{"compound": "Ti-substituted Pca2₁ Hf0.5Zr0.5O2, 12.5% of cation sites", "system": "epitaxially strained to the (001) plane of the polar phase at +2% biaxial strain, in its own lowest-energy orientation, single Hf14Zr14Ti4O64 SQS", "method": "HSE06 on r2SCAN+rVV10 geometries", "remark": "not checked against measurements", "top of the occupied states relative to that of the polar orthorhombic Pca2_1 film, anion-aligned [eV]": 0.00, "CBO with respect to the polar Pca21 film, aligned at the anions [eV]": 0.02}
{"compound": "P42/nmc tetragonal HfO2, Gd on 6.25% of cation sites, compensating O vacancies on 1.56% of O sites", "system": "epitaxially strained to the (111) plane of the polar phase at +1% biaxial strain, in its own lowest-energy orientation, single Hf30Gd2O63 SQS", "method": "HSE06 on r2SCAN+rVV10 geometries", "remark": "not checked against measurements; the tetragonal cell is distorted, and is tetragonal only on average; 4f levels left out", "top of the occupied states relative to that of the polar orthorhombic Pca2_1 film, anion-aligned [eV]": 0.01, "CBO with respect to the polar Pca21 film, aligned at the anions [eV]": 1.06}
{"compound": "P42/nmc tetragonal HfO2, Ca on 6.25% of cation sites, compensating O vacancies on 3.12% of O sites", "system": "epitaxially strained to the (001) plane of the polar phase at +2% biaxial strain, in its own lowest-energy orientation, single Hf30Ca2O62 SQS", "method": "HSE06 on r2SCAN+rVV10 geometries", "remark": "not checked against measurements; the tetragonal cell is distorted, and is tetragonal only on average", "top of the occupied states relative to that of the polar orthorhombic Pca2_1 film, anion-aligned [eV]": -0.06, "CBO with respect to the polar Pca21 film, aligned at the anions [eV]": 0.75}
{"compound": "antipolar orthorhombic (Pbca) ZrO2 with Ce on 12.5% of the cation sites", "system": "clamped to the polar phase's (001) plane at +2% biaxial strain, in its own lowest orientation, one quasi-random Zr28Ce4O64 cell", "method": "HSE06 on r2SCAN+rVV10 geometries", "remark": "not checked against measurements", "top of the occupied states relative to that of the polar orthorhombic Pca2_1 film, anion-aligned [eV]": -0.10, "CBO with respect to the polar Pca21 film, aligned at the anions [eV]": 0.02}
{"compound": "HfO2 in the antipolar Pbca structure with a cation-site Sn doping level of 6.25%", "system": "epitaxially strained to the (001) plane of the polar phase at 0% biaxial strain, in its own lowest-energy orientation, single Hf30Sn2O64 SQS", "method": "HSE06 on r2SCAN+rVV10 geometries", "remark": "not checked against measurements", "top of the occupied states relative to that of the polar orthorhombic Pca2_1 film, anion-aligned [eV]": -0.12, "CBO with respect to the polar Pca21 film, aligned at the anions [eV]": -0.04}